crystal  space group  case  theory  E − E(C2 order, 67% unlike pairs) [meV/atom]
monoclinic As2HgP2Zn  C2, monoclinic  ordered, space group C2, 50% unlike pairs  PET-MAD-S 1.6 (machine-learned potential)  7.902